First-principles data

* Hf2Se3S, sheet: DFT-HSE06 VBM depth below vacuum 6.07 eV